DFT results

r2SCAN (VASP) run on BAs (F-43m), Cd on B's site at the coherent twin boundary on (111), a rotation twin, charge -1 finished: net atomic charge of Cd from Bader analysis, site nearest the fault plane = 0.3 e, d_min(Cd–As) at the site closest to the fault plane = 2.396 Å, Cd off-site displacement (site nearest the fault plane) = 0.04 Å, Bader charge of Cd far from the fault = 0.3 e, shortest Cd–As bond length far from the fault = 2.393 Å, Cd off-site displacement (far from the fault plane) = 0.01 Å
LDA run on m-HfO2 (space group P21/c) with substitutional Gd at 3.12% of cation sites and F at 1.56% of anion sites, fully relaxed Hf31GdO63F supercell, one special quasi-random structure finished: one third of the trace of the static dielectric tensor at fixed strain = 17.3, smallest eigenvalue of the static εr tensor at zero strain change = 14.2, intermediate principal component of the static permittivity tensor (clamped) = 18.0, largest eigenvalue of the static dielectric tensor at fixed strain = 19.8
optB88-vdW//rev-vdW-DF2 run on reaction Nb(Cp)* + H* → Nb* + CpH* on Si-terminated NbSi2(10-12) (remark: this method puts whole depositions too far uphill; the surface itself rearranges) finished: reaction energy with each species adsorbed separately = 2.07 eV
transition-state theory on PBEsol with r2SCAN+rVV10's prefactor run on a single Nb adatom on one layer of pseudomorphic Nb on W(110) (remark: not checked against measurements; the added element's arrangement is assumed) finished: surface-diffusion hop rate per path, lowest-barrier direction, 25 °C = 4e+07 s⁻¹, surface-diffusion hop rate per path, lowest-barrier direction, 100 °C = 3.5e+08 s⁻¹, surface-diffusion hop rate per path, lowest-barrier direction, 250 °C = 4.1e+09 s⁻¹, surface-diffusion hop rate per path, lowest-barrier direction, 400 °C = 1.6e+10 s⁻¹
transition-state theory on ωB97M-V//r2SCAN+rVV10 run on amorphous Ta2O5 with 4.7×10¹⁴ OH/cm², reaction [C6H5N]H* + Ru(EtCp)2 → [C6H5N]Ru(EtCp)* + EtCpH (Ru(EtCp)2 = bis(ethylcyclopentadienyl)ruthenium) at a full inhibitor layer of aniline (bound by aniline + OH* → C6H6N* + H2O; 3.9 per nm²), less one molecule per cell,, 1.27 nm² supercell, gas pressure 10 Pa (remark: not checked against measurements; crowded by its periodic images; one patch of a glass that a learned potential made; the slab has a lower form; with estimated vibrations) finished: log10 of the surface reaction rate constant relative to the adsorbed state, k in s⁻¹, T = 250 °C = -16.6
transition-state theory on ωB97M(2)//PBE0-D3(BJ) run on gas-phase reaction Ta(OEt)5 + H2O → Ta(OH)(OEt)4 + EtOH (remark: not checked against measurements; the saddle lies below the separated products; the reactants first form a complex; the barrier from the reactants' complex may be much higher) finished: log10 of the rate per molecule in s⁻¹ at a co-reactant partial pressure of 100 Pa and 200 °C = 3.0, log10 of the rate per molecule in s⁻¹ at a co-reactant partial pressure of 100 Pa and 300 °C = 2.8, log10 of the rate per molecule in s⁻¹ at a co-reactant partial pressure of 100 Pa and 400 °C = 2.6
r2SCAN+rVV10 run on TiO2(110) (rutile, fluorinated, terminal F: 5.2 nm⁻², bridging F: 5.2 nm⁻²), etch step *TiF2 + HF(g) → *TiF2-F + H (on 1 O) (HF splitting its H-F bond), Ti–O = 1.86/1.90/1.90/2.02 Å and Ti–F = 1.97/1.97 Å for one Ti of the site before the step, 1.15 nm² supercell (remark: not checked against measurements; other bonds change too; sensitive to the slab's thickness; the surface is metastable, as it has a lower form) finished: net energy change ΔE from infinitely separated reactants to the lowest-energy product structure found for the same dissociation (whether or not bonded as in the equation) = -1.06 eV
PBEsol ΔSCF on r2SCAN+rVV10 geometries run on (101) face of alpha-cristobalite SiO2 carrying 4.9 hydroxyls per square nanometre as single silanols, Cl atom (in CH3Cl3Ta; bonded to Ta; accepting an H bond from O; one of 3 alike) of the adsorbed product of the step O-TaCl4* + AlMe3 → O-TaMeCl3* + AlMe2Cl (earlier: TaCl5 binds at O-H and loses Cl as HCl), 0.61 nm⁻² coverage (remark: its lab check passed, but had no case like this; the product may have lower forms) finished: BE(Cl 2p3/2) relative to E_vac of the surface prior to adsorption (single-line experimental calibration) = 204.97 eV
PBEsol ΔSCF on r2SCAN+rVV10 geometries run on Ru(0001) with one hcp-bound O atom per four top-layer Ru atoms (2×2 periodicity), N atom (in NH2; bonded to 2 H, and to 2 Ru of the surface) of the adsorbed product of the step NH3 → NH2* + H* (NH3 dissociates at a bond to H), 0.99 nm⁻² coverage (remark: not checked against measurements; the product may have lower forms) finished: nitrogen 1s core-electron binding energy shift (ΔCEBE) from N bonded to 3 H in gaseous NH3, after addition of the work function of the surface without adsorbate = -2.11 eV
r2SCAN on r2SCAN+rVV10 geometries run on a-InGaZnO4 with OH coverage of 6.9 nm⁻², intact adsorbed GaEt3, 0.86 nm⁻² coverage (remark: one small patch, and a learned potential made the glass; the surface is metastable, as it has a lower form) finished: adsorbate-induced vacuum level shift relative to the adsorbate-free surface = 0.25 eV
r2SCAN on HSE06 geometries run on zincite (ZnO), (In_Zn–V_Zn) defect complex, charge +1, spin 1, about Cs symmetry, nucleus: O with 3 Zn at 1.91 to 1.94 Å, 3.56 Å from the atom with the most spin (remark: in a test radical the isotropic part was over 25% off the all-electron value) finished: isotropic ¹⁷O hyperfine constant A_iso = -5.80 MHz, anisotropic ¹⁷O hyperfine coupling constant b (A∥ = a + 2b) = -5.89 MHz
HSE06 run on zinc-blende Si0.5Ge0.5, vanadium in an interstitial position, ordered alloy, total magnetic moment 2 μB for q = +1 and 1 μB for q = 0, metastable configuration for q = +1 (remark: a lower electronic state was found; the spin is unsure) finished: (+1/0) level relative to the valence band maximum = 0.91 eV, donor ionization energy (+1/0) = 0.18 eV